crystal; symmetry; case; method; remark; result
NiAl; Pm3̄m; Cl adatom on the (110) surface, bulk-terminated (5 4 1̄) vicinal surface with [11̄1] steps and 10.5 Å wide terraces, Cl in a step site with 9.9 Å of step per Cl, coordinated to 1 Al and 1 Ni of the step edge; DFT (PBEsol); not checked against measurements; "energy relative to its best terrace site (the lower of its 2 distinct values) -0.63 eV; energy relative to its best terrace site (the higher of its 2 distinct values) -0.50 eV"
Ru; P63/mmc; adsorbed atomic B on the (0001) surface, unreconstructed, with the B step (close-packed, with a triangular microfacet), on the vicinal (01-19) surface with terraces 10.5 Å wide on average, between A and B steps in turn, one B per 8.1 Å of step, with B at the step, in an hcp hollow, bonded to 1 Ru of the step's foot and 2 Ru of the terrace; DFT (PBEsol); not checked against measurements; energy relative to its best terrace site -0.27 eV